Crystal	Symmetry	Case	Functional	Remark	Result	measured
epsilon-Ag3Sn	#59	-	PET-MAD-S 1.6 (machine-learned potential)	-	formation energy per atom 0.0 eV/atom	formation enthalpy -16.7 kJ/mol, or -0.0433 eV/atom (ε, 298 K, nominal composition Ag0.744Sn0.256, tin solution calorimetry)
Sr2AuZn3	#69	neutral vacancy on the gold sublattice, 36-atom supercell, referenced to the pure elements	HSE06	doubtful: it includes the strain energy of another functional's geometry	formation enthalpy 1.7 eV	-